First-principles data

We ran r2SCAN+U on the samarium copper oxide Sm₂Cu₃O₆ in C2/m and found that its G is 63 GPa and its Young's modulus E is 167 GPa.

When alpha-manganese selenide in Fm3̄m is calculated with r2SCAN+rVV10, the maximum local magnetic moment is 4.35 Bohr magnetons, the saturation magnetisation μ_0M_s is 0.00 T and the energy change from FM to the most stable non-FM ordering is -100.3 meV per magnetic atom.

We ran r2SCAN on the calcium iron nitride CaFeN₂ in Fdd2 and found that its density is 4.15 g/cm^3, its decomposition energy ΔE_d (compound minus competing phases) is 114 meV atom⁻¹, its crystal binding energy relative to isolated atoms is 4.64 eV/atom and its DOS at the Fermi level is 0.25 per eV per atom.

We ran HSE06 on the thallium barium fluoride TlBaF₅ in C2/c and found that its calculated energy gap is 4.98 eV.

We ran r2SCAN+rVV10 on PtSc2S4 in P-1 and found that its calculated direct gap E_g^dir is 0.98 eV.

We ran r2SCAN on the calcium rhodium silicide Ca₂RhSi in P2₁/c and found that its magnetization M is 0.00 μB/atom.

When the molybdenum platinum phosphide MoPt₃P₅ in P2₁/c is calculated with r2SCAN+rVV10, the calculated energy gap is 0.00 eV.

We ran r2SCAN+rVV10 on Be₄P₂Te in P3m1 and found that its density is 3.42 g/cm^3, its decomposition energy ΔE_d (compound minus competing phases) is 91 meV atom⁻¹ and its crystal binding energy relative to isolated atoms is 3.87 eV/atom.

We ran r2SCAN+rVV10 on the cesium silver mercury arsenide Cs₂Ag₂HgAs₂ in C2/m (no spin) and found that its density is 5.11 g/cm^3 and its crystal binding energy relative to isolated atoms is 2.44 eV/atom.

We ran r2SCAN+U on Mg₄MnV₃(PO₄)₄(OH)F₃ in P1 and found that its formation energy is -2.70 eV/atom.

We ran r2SCAN+rVV10 on W7Se10S12 in P1 and found that its magnetization M is 0.00 μB/atom.

We ran r2SCAN on the (221) surface of TcN in Pm-3m and found that its vacuum work function is 4.73 eV.